First-principles data

r2SCAN+rVV10 run on isolated Rh adatom at an Ti-alloyed A-type step edge on Rh(111) (Ti in alternate edge sites) (remark: this method missed its lab check on metal adatoms; the slab's magnetism may be an artefact; the added element's arrangement is assumed) finished: adsorption energy at the step's foot, from the free atom (negative if bound) = -5.664 eV